formula  space group  case  functional  result
ordered Ta0.5Nb0.5Ru2Pt  No. 139  -  HSE06  lowest optical phonon at the zone centre (negative if imaginary) 78.83 cm⁻¹
Ba4Hf3O10  No. 139  +2.25% shear strain between [100] and [001]  r2SCAN  lowest optical phonon at the zone centre (negative if imaginary) 51.95 cm⁻¹
CsTlCu2Br3Cl  P1  +2.4% biaxial strain in the (001) plane  r2SCAN  lowest optical phonon at the zone centre (negative if imaginary) 19.54 cm⁻¹; mean electronic relative permittivity 3.351; long-wavelength refractive index (mean over directions) 1.831
SrSnF6  No. 166  -  r2SCAN  lowest optical phonon at the zone centre (negative if imaginary) -67.82 cm⁻¹
TeSe2  No. 12  +2% uniaxial strain along [001]  optPBE-vdW  lowest optical phonon at the zone centre (negative if imaginary) -68.66 cm⁻¹
TaW3  No. 71  -  PET-OMAD-S (machine-learned potential)  lowest optical phonon at the zone centre (negative if imaginary) 137.1 cm⁻¹
ordered Na1.5Li0.5SrO2  No. 8  +2% biaxial strain in the (100) plane  r2SCAN  lowest optical phonon at the zone centre (negative if imaginary) 90.56 cm⁻¹; mean electronic relative permittivity 3.116; long-wavelength refractive index (mean over directions) 1.765
Mg2CdN2  No. 12  on the lattice of Mg2ZnN2  SevenNet-l3i5 (machine-learned potential)  lowest optical phonon at the zone centre (negative if imaginary) 35.83 cm⁻¹